Calculated properties

We ran r²SCAN+rVV10 on Ca3Mg2P8 (C2/m) and found that its static permittivity is 16.
We ran HSE06 on RaBaPb (Pnma) and found that its net moment is 0.0 μB/atom.
We ran r²SCAN on Nb3Au2 (I4/mmm) and found that its density is 12.63 g/cm³, its energy above competing phases is -33 meV/atom, its cohesive energy is 5.42 eV/atom and its states at Fermi level is 0.68 per eV per atom.
We ran anisotropic Eliashberg theory in PBEsol on La7Lu (Fm-3m) and found that its superconducting temperature by anisotropic Eliashberg theory is 8.0 K.
We ran PBE on Sc4SnN3 (P3m1) and found that its net moment is 0.0 μB/atom.
We ran r²SCAN+rVV10 on La2ON (R-3m) and found that its density is 7.26 g/cm³, its energy above competing phases is -12 meV/atom, its cohesive energy is 6.47 eV/atom and its states at Fermi level is 0.29 per eV per atom.
When LiMgGa (P-3m1) is calculated with r²SCAN, for the best-conducting or the mean polarisation, the energy of the lowest plasmon for the best-conducting or the mean polarisation is 12.42 eV.
When Ti4MoB2 (P2/m) is calculated with r²SCAN, the volume is 13 Å³/atom.
When Ca2PdSiC6 (P-6m2) is calculated with r²SCAN, the volume is 14 Å³/atom.
We ran r²SCAN on SrAg2Si2 (I4/mmm) and found that its logarithmic mean energy of the phonons that couple in r2SCAN is 18.4 meV and its product of λ and the phonons' mean square energy is 154 meV².
We ran r²SCAN on K9Ca3Rh4Si4 (Fmmm) and found that its volume is 47 Å³/atom.
When Ga6S7 (P3m1) is calculated with r²SCAN, the density is 3.74 g/cm³ and the cohesive energy is 3.66 eV/atom.
When Zr2BN (Cmcm) is calculated with r²SCAN+rVV10, the net moment is 0.0 μB/atom.
We ran r²SCAN+rVV10 on Ca3Ge3H2 (Cmcm) and found that its energy of formation is -0.6 eV/atom.
We ran r²SCAN+rVV10 on KBa4P3 (I4/mcm) and found that its density is 4.20 g/cm³, its energy above competing phases is 90 meV/atom and its cohesive energy is 3.59 eV/atom.
When Li6SiSb (P4/mmm) is calculated with r²SCAN, the density is 2.48 g/cm³, the energy above competing phases is 51 meV/atom, the cohesive energy is 2.54 eV/atom and the states at Fermi level is 0.26 per eV per atom.
When Ni3Pd3Si2P (P-62m) is calculated with LDA, the energy of formation is -0.7 eV/atom.
When NaSH (P21/m) is calculated with r²SCAN+rVV10, the density is 1.89 g/cm³, the energy above competing phases is -96 meV/atom and the cohesive energy is 3.00 eV/atom. Measurements on NaSH (rhombohedral, R-3m) find a density of 1.79 g/cm³.
We ran r²SCAN on CsRbSeO4 (Cmcm) and found that its highest vibration at Γ, without the longitudinal shift is 885 cm⁻¹, its frequency of the strongest infrared line is 861 cm⁻¹, its share of the strongest infrared line in the strength of all is 23 %, its strength of the strongest infrared line is 483 km/mol per formula unit and its strength per volume of all the infrared lines is 13.64 km/mol per Å³.
When Ag2Te3 (C2) is calculated with r²SCAN+rVV10, the density is 7.04 g/cm³, the energy above competing phases is 26 meV/atom and the cohesive energy is 2.79 eV/atom.
We ran r²SCAN+D4 on CdAlCl4 (R-3) and found that its density is 2.84 g/cm³.
When Bi2GeTe4 (R-3m) is calculated with HSE06, the calculated least direct gap is 0.90 eV. Measurements on it find a band gap of 0.19 eV (trigonal).
When PbSiTeO6 (P312) is calculated with HSE06, the calculated least direct gap is 4.05 eV.
We ran HSE06 on PbCl2 (P-3m1) and found that its calculated least direct gap is 4.05 eV. Measurements on PbCl2 (orthorhombic, Pnma) find a band gap of 4.88 eV (298 K).